Task: estimate the r2SCAN+rVV10 result for a calcium-on-aluminum substitution (Ca(Al)) in zinc blende aluminium antimonide.
Answer: nearest-neighbour Ca–Sb distance, charge state +1 3.02 Å, Δr(Ca) from the lattice site, q = +1 1.27 Å, nearest-neighbour Ca–Sb distance, charge state 0 2.93 Å, Δr(Ca) from the lattice site, q = 0 0.99 Å, nearest-neighbour Ca–Sb distance, charge state -1 2.88 Å and Δr(Ca) from the lattice site, q = -1 0.75 Å